Relaxed structures from a DFT study of the reaction O-H* + O-SiH2(NEt2)* → (O)2SiH2* + HNEt2 (later ligand exchange; following O-H* + SiH2(NEt2)2 → O-SiH2(NEt2)* + HNEt2; the grafted Si is bonded to one O of the surface) on α-cristobalite SiO2(101) with 4.9 single silanols per nm²

They can include metastable forms, forms that only their symmetry keeps from distorting, and reference structures, such as a clean host or a free molecule. Many lattices were held, and may come from another functional. Learned potentials proposed many of the starting structures, and made any amorphous part.

A slab (16 H, 64 O and 33 Si atoms), relaxed in r2SCAN+rVV10 with the first 40 atoms held:
113
Lattice="12.8567 0 0 -2.0524 12.6918 0 0 0 25" pbc="T T F"
H 7.08 2.814 6
H 3.353 5.987 6
H -0.375 9.16 6
H 8.755 12.333 6
H 1.73 0.184 6.474
H 10.859 3.357 6.474
H 7.132 6.53 6.474
H 3.405 9.703 6.474
O 5.86 1.102 7.332
O 2.133 4.275 7.332
O 11.262 7.448 7.332
O 7.535 10.621 7.332
Si 6.589 2.542 7.355
Si 2.862 5.715 7.355
Si -0.866 8.888 7.355
Si 8.264 12.061 7.355
Si 2.254 0.294 7.843
O 9.266 0.518 7.774
Si 11.383 3.467 7.843
O 5.539 3.691 7.774
Si 7.656 6.64 7.843
O 1.812 6.864 7.774
Si 3.929 9.813 7.843
O 10.942 10.037 7.774
O 0 2.816 7.898
O 9.129 5.989 7.898
O 5.402 9.162 7.898
O 1.675 12.335 7.898
Si 5.232 0.017 8.345
O 2.383 1.84 8.29
Si 1.505 3.19 8.345
O 11.512 5.013 8.29
Si 10.634 6.363 8.345
O 7.785 8.186 8.29
Si 6.907 9.536 8.345
O 4.058 11.358 8.29
O 7.806 2.577 8.414
O 4.078 5.75 8.414
O 0.351 8.923 8.414
O 9.48 12.096 8.414
Si 10.776 11.239 8.847
Si 9.106 1.717 8.859
O 10.409 2.672 8.867
Si 5.379 4.899 8.865
O 6.687 5.844 8.865
Si 1.645 8.067 8.85
O 2.955 9.015 8.87
O -0.772 12.189 8.867
O 1.539 3.826 9.826
O 10.65 6.998 9.827
O 7.011 10.158 9.821
O 5.264 0.605 9.853
O 1.385 7.514 10.346
O 10.535 10.662 10.332
O 8.91 1.149 10.361
O 5.177 4.414 10.399
O 5.495 8.46 11.143
O 0.097 2.12 11.212
O 9.245 5.28 11.24
Si 6.298 9.869 11.229
Si 4.622 0.353 11.31
Si 0.868 3.545 11.261
Si 9.991 6.721 11.269
O 1.701 11.674 11.287
O 5.265 11.084 11.48
O -0.164 4.737 11.607
O 8.949 7.901 11.625
O 3.663 1.606 11.653
Si 9.37 1.319 11.908
Si 5.628 4.615 11.949
Si 1.883 7.678 11.874
Si 11.023 10.842 11.861
O 3.368 7.073 12.007
O -0.372 10.178 12.033
O 10.864 0.754 12.136
O 7.103 4.009 12.171
O 9.419 2.874 12.339
Si 4.874 7.547 12.334
O 1.996 9.231 12.334
O -1.675 12.4 12.265
O 5.771 0.266 12.449
Si 12.419 1.1 12.364
O 2.024 3.555 12.392
Si 8.666 4.3 12.405
O 5.709 6.165 12.432
O 11.163 6.75 12.383
O 7.395 9.849 12.416
Si 1.145 10.606 12.368
Si -0.396 5.863 12.75
Si 5.069 12.103 12.722
O 8.355 0.455 12.83
Si 3.365 2.735 12.775
O 0.883 6.853 12.842
Si 8.749 9.025 12.784
O 9.975 10.081 12.818
O 4.591 3.782 12.873
O 4.95 8.442 13.678
O -0.198 1.806 13.816
O 8.897 5.025 13.847
O 1.305 11.342 13.817
O 4.93 11.191 14.048
H 0.71 1.768 14.151
O 3.016 2.016 14.195
H 9.809 5.042 14.175
O -0.753 5.14 14.165
O 8.618 8.339 14.24
H -0.436 4.238 14.293
H 8.477 7.385 14.273
H 3.42 1.156 14.358
H 1.356 10.78 14.595
Si 4.792 9.7 14.713
H 3.433 9.617 15.293
H 5.84 9.566 15.735

A slab (16 H, 64 O and 33 Si atoms), relaxed in r2SCAN+rVV10 with the first 40 atoms held:
113
Lattice="12.8567 0 0 -2.0524 12.6918 0 0 0 25" pbc="T T F"
H 7.08 2.814 6
H 3.353 5.987 6
H -0.375 9.16 6
H 8.755 12.333 6
H 1.73 0.184 6.474
H 10.859 3.357 6.474
H 7.132 6.53 6.474
H 3.405 9.703 6.474
O 5.86 1.102 7.332
O 2.133 4.275 7.332
O 11.262 7.448 7.332
O 7.535 10.621 7.332
Si 6.589 2.542 7.355
Si 2.862 5.715 7.355
Si -0.866 8.888 7.355
Si 8.264 12.061 7.355
Si 2.254 0.294 7.843
O 9.266 0.518 7.774
Si 11.383 3.467 7.843
O 5.539 3.691 7.774
Si 7.656 6.64 7.843
O 1.812 6.864 7.774
Si 3.929 9.813 7.843
O 10.942 10.037 7.774
O 0 2.816 7.898
O 9.129 5.989 7.898
O 5.402 9.162 7.898
O 1.675 12.335 7.898
Si 5.232 0.017 8.345
O 2.383 1.84 8.29
Si 1.505 3.19 8.345
O 11.512 5.013 8.29
Si 10.634 6.363 8.345
O 7.785 8.186 8.29
Si 6.907 9.536 8.345
O 4.058 11.358 8.29
O 7.806 2.577 8.414
O 4.078 5.75 8.414
O 0.351 8.923 8.414
O 9.48 12.096 8.414
Si 1.65 8.063 8.847
Si 9.104 1.718 8.859
O 10.408 2.672 8.866
Si 5.379 4.893 8.85
O 6.68 5.851 8.865
O 2.952 9.021 8.868
Si 10.787 11.238 8.859
O -0.775 12.202 8.864
O 5.22 0.7 9.801
O 1.524 3.836 9.823
O 10.653 7.013 9.82
O 6.898 10.184 9.825
O 5.196 4.309 10.345
O 1.44 7.45 10.325
O 8.908 1.152 10.364
O 10.665 10.662 10.368
Si 4.551 0.504 11.247
O 0.024 2.215 11.245
O 9.172 5.384 11.246
Si 0.824 3.624 11.256
Si 9.967 6.797 11.26
O 5.437 8.586 11.308
Si 6.242 9.988 11.286
O 1.734 11.767 11.276
O 3.53 1.707 11.586
O -0.182 4.849 11.564
O 8.965 8.022 11.576
O 5.238 11.217 11.609
Si 9.374 1.382 11.903
Si 5.662 4.568 11.876
Si 1.926 7.689 11.85
Si -1.754 10.91 11.916
O 3.389 7.063 12.097
O 2.063 9.268 12.145
O 10.841 0.771 12.165
O 7.122 3.947 12.162
O 5.792 6.14 12.203
O -1.68 12.487 12.248
O 5.748 0.578 12.328
O 9.496 2.954 12.253
O -0.276 10.353 12.272
Si 12.388 1.163 12.384
O 1.967 3.652 12.405
Si 8.67 4.335 12.385
O 11.123 6.82 12.393
Si 4.919 7.488 12.39
O 7.432 10.018 12.382
Si 1.303 10.665 12.389
Si 3.314 2.827 12.744
Si -0.409 5.954 12.731
Si 8.744 9.138 12.737
Si 4.971 12.351 12.733
O 4.587 3.817 12.828
O 0.862 6.953 12.824
O 10.029 10.12 12.834
O 8.32 0.613 12.872
O -0.231 1.84 13.848
O 8.911 5.013 13.847
O 1.791 11.237 13.827
O 5.042 8.075 13.893
O -0.758 5.217 14.141
O 4.514 11.641 14.12
H 0.672 1.781 14.191
O 2.981 2.133 14.178
H 9.823 4.981 14.173
H 5.926 8.279 14.224
O 8.401 8.412 14.151
H -0.349 4.361 14.317
H 8.73 7.516 14.29
H 3.648 1.583 14.604
Si 3.046 11.515 14.844
H 4.79 0.129 15.485
H 3.134 10.43 15.831
